DFT results

K6Na6BiAs3 (Cm) | WC (remark: doubtful: it includes the strain energy of another functional's geometry) | formation energy per atom -0.4 eV per atom
RbTlZn2Sb2 (P-3m1) | DFT (PBEsol) | formation energy per atom -0.2 eV per atom
LaTeO (Cmce) | AM05 (remark: doubtful: it includes the strain energy of another functional's geometry) | formation energy per atom -2.3 eV per atom
V2FeC2 (Cmc21) | SevenNet-l3i5 (machine-learned potential) | formation energy per atom -0.3 eV per atom
K4NiPdTe4 (C2/m) | DFT (PBEsol) | formation energy per atom -0.7 eV per atom
HgZn5S5Se (P3m1) | PET-OMAD-S (machine-learned potential) | formation energy per atom -0.7 eV per atom
Mg4PdAu2 (R-3m) | DFT-LDA (remark: doubtful: it includes the strain energy of another functional's geometry) | formation energy per atom -0.6 eV per atom
RbNiF6 (R-3m) | DFT (PBEsol) | formation energy per atom -1.7 eV per atom
Ba4ZnCuF12 (C2/m) | DFT (PBEsol) | formation energy per atom -3.2 eV per atom
La2W (I4/mmm) | DFT (r2SCAN) | formation energy per atom 0.6 eV per atom
Ag5Pt2 (I4/mmm) | r2SCAN+SOC | formation energy per atom 0.0 eV per atom
VWS3Se (R3m) | rMS-RPBEl (remark: doubtful: it includes the strain energy of another functional's geometry) | formation energy per atom -0.7 eV per atom
BaZnC2O6 (R-3m) | DFT (PBEsol) | formation energy per atom -1.9 eV per atom
Sn2GeO3 (C2/c) | DFT (r2SCAN) | formation energy per atom -1.0 eV per atom
Co3Cu2In (C2/m) | SevenNet-0 (machine-learned potential) | formation energy per atom 0.2 eV per atom
CoPt3Ni2Si3 (Imm2) | hybrid DFT (HSE06) (remark: doubtful: it includes the strain energy of another functional's geometry) | formation energy per atom -0.2 eV per atom
MoTiTe4 (P-6m2) | rev-vdW-DF2 | formation energy per atom -0.4 eV per atom
tantalum monoarsenide (TaAs) (Cmcm) | hybrid DFT (HSE06) | formation energy per atom -0.6 eV per atom
YTlSeTe (P-6m2) | BEEF-vdW | formation energy per atom -1.2 eV per atom
AuTaH6 (R-3m) | RPA@r2SCAN | formation energy per atom 0.6 eV per atom
Zr4Co7Ge6 (Im-3m) | TPSS (remark: doubtful: it includes the strain energy of another functional's geometry) | formation energy per atom -0.7 eV per atom
MnNi2Sb (P4/mmm) | SOGGA11 (remark: doubtful: it includes the strain energy of another functional's geometry) | formation energy per atom -0.1 eV per atom
Ba4BiTe2I (I4/mmm) | hybrid DFT (HSE06) (remark: doubtful: it includes the strain energy of another functional's geometry) | formation energy per atom -1.8 eV per atom
Ti3S4Te2 (C2/m) | optB88-vdW | formation energy per atom -1.3 eV per atom